Simulation summary

Within r²SCAN+rVV10, the reaction Ru(C5H5)(C5H4)* + H2 → RuH(C5H4)* + CpH on Cu2O(100) with 5.6 bridging OH per nm² (a model of copper's native oxide), carrying the product of RuCp2 → C10H9Ru* + H* (by C-H scission, and then H2O leaves to the gas, taking the surface's OH with it) (1.43 nm² cell) (remark: not checked against measurements; the precursor's own reaction is doubtful) is found to have an activation energy from the adsorbed state of 1.62 eV, an apparent barrier (transition state vs. separated reactants) of 1.55 eV, a reaction energy from the separated reactants to the adsorbed products of 1.28 eV, a reaction energy from the separated reactants to the separated products of 2.44 eV and an E_des of the gaseous product of 1.16 eV.
Within r²SCAN+rVV10, the reaction SiH3Cl(g) → SiH2Cl* + H* (dissociative adsorption) at two top atoms that surface each other across a trough (bare Si and bare Si) on otherwise H-passivated Si(110) surface (1.25 nm² slab cell) is found to have a length of the newly formed Si-Si bond in the product of 2.36 Å and a bond distance of the new H-Si bond in the product state of 1.49 Å.
Within B2GP-PLYP-D3(BJ)//ωB97X-D3(BJ), the gas-phase ion-pair formation e⁻ + ZnCl(NMe2) → Zn(NMe2)⁺ + Cl⁻ + e⁻ (remark: not checked against measurements) is found to have a minimum energy thermochemically required for the reaction at 0 K of 8.27 eV.
Within r²SCAN+rVV10, a free-standing (101) film of 8 cation layers cut from polar orthorhombic (Pca21) HfO2 (polar axis c, with 1 × (F⁻ added on the positive face and H⁺ added on the negative face) per 36 Å² cell) (remark: not checked against measurements) is found to have a mean d(M–F_2c) at the P⁺ surface of 2.22 Å, an average Bader charge of F_2c on the P+ surface of -0.77 e, a mean d(M–O_2c) at the P⁺ surface of 2.02 Å, an average Bader charge of O_2c on the P+ surface of -1.27 e, a mean d(M–O_3c) at the P⁺ surface of 2.15 Å and an average Bader charge of O_3c on the P+ surface of -1.31 e.
gaseous La(iPrCp) (name: (isopropylcyclopentadienyl)lanthanum) was studied in B2GP-PLYP-D3(BJ)//ωB97X-D3(BJ) (remark: not checked against measurements; a ground state's spin is unsure; not a one-electron transition, so may not be a spectrum's first strong band), where its vertical ionization energy equals 4.79 eV.
A surface S atom (bonded to 3 Zn; level with the surface's top heavy atom; one of 6 alike) of bare zinc-blende ZnS(110) was studied in r²SCAN ΔSCF on r²SCAN+rVV10 geometries (remark: its lab check passed, but had no case like this), where its vacuum-referenced S 2p3/2 core-level binding energy calibrated against one experimental peak equals 166.89 eV, its S 2p3/2 CLS relative to the substrate component equals -0.20 eV, its S 2p3/2 CLS in the initial-state approximation, relative to the substrate peak equals -0.43 eV and its final-state (screening) contribution to the S 2p3/2 binding energy shift from the substrate line equals 0.23 eV.
Within LAK on r²SCAN geometries, an O atom (neighbours Ga at 1.87 Å (which has 4 O), Ga at 1.90 Å (4 O), Zn at 2.05 Å (4 O), Zn at 2.19 Å (4 O); H at 2.22 Å; 2.22 Å from the defect) at interstitial H (charge 0; as H on metal; nearest metals Zn at 1.8 Å, Zn at 1.8 Å, Ga at 2.4 Å, Ga at 2.7 Å and Zn at 3.0 Å) in amorphous In-Ga-Zn oxide (In:Ga:Zn = 1:3:6) (remark: a learned potential made the glass; the structure isn't a minimum in HSE06; this form is never the stable one in HSE06) is found to have a s-orbital spin population in the atom's PAW sphere of 0.005 electrons and a p component of the local spin magnetization in the PAW sphere of 0.065 electrons.
Within r²SCAN on PBEsol geometries, WC (amorphous) (melt-quench model) (remark: some light atoms bonded to each other; a learned potential made the glass) is found to have an approximate tungsten share of the summed partial densities of states at the Fermi energy of 88 % and an approximate carbon share of the summed partial densities of states at the Fermi energy of 12 %.
Mg-doped tetragonal (P42/nmc) Hf0.5Zr0.5O2 with Mg on 6.25% of cation sites and compensating vacancies on 3.12% of O sites (σ = 0, single SQS configuration, Hf15Zr15Mg2O62) was studied in PBEsol (remark: the same calculation in r2SCAN+rVV10 missed its lab check), where its total energy difference with respect to the polar Pca2_1 polymorph equals 3.0 meV per formula unit.
Within HSE06 on r²SCAN geometries, a Zn atom (neighbours O at 1.96, 1.98, 2.01 and 2.12 Å; H at 1.76 Å; nearest metal Zn at 2.68 Å; 1.76 Å from the defect) at interstitial H (charge 0; as H on metal; nearest metals Zn at 1.7 Å, Zn at 1.8 Å, Zn at 2.9 Å, Zn at 3.2 Å and Zn at 3.2 Å) in a-InZnO (In:Zn = 1:5) (remark: a learned potential made the glass; this form is never the stable one in HSE06) is found to have a s-orbital spin population in the atom's PAW sphere of -0.010 electrons, a p component of the local spin magnetization in the PAW sphere of 0.000 electrons and a d spin density integrated over the atom's PAW sphere of 0.063 electrons.
HexSH adsorbed on hydroxylated α-Al2O3(0001), with 15.3 bridging OH per nm² (non-dissociative adsorption, θ = 0.73 nm⁻²) was studied in r²SCAN+rVV10, where its shortest donor-H-to-acceptor distance in S-H···O hydrogen bonds from the adsorbate equals 2.10 Å and its largest-magnitude change in S-H bond length on adsorption (signed) equals 0.010 Å.
Within rev-vdW-DF2, the adsorption complex of cyclo[CH2CH2CH2CHCH] on the (011) plane of MnP-type RhSi terminated by Si atoms (b the shortest axis, c the longest) is found to have a closest C(ads)–Si(surf) contact of 1.95 Å and a maximum C-C bond length within the adsorbate of 1.59 Å.